First-principles data

Bi2CdPtO6 in R3 by r²SCAN -> energy above hull 60 meV/atom, cohesive energy 3.90 eV/atom, density 9.79 g/cm³, formation energy with spin-orbit coupling -0.986 eV/atom